Calculated properties

LDA+U gives ordered Mg₀.₅Zn₀.₅O (P3m1) (+3% strain applied along the [112̄0] axis) (remark: doubtful) a hole mass (harmonic mean over directions) of 0.835 m_e.
MACE-MPA-0 (machine-learned potential) gives Co₈Hf (I4/mmm) (remark: without LO-TO splitting) a top optical phonon of 245 cm-1.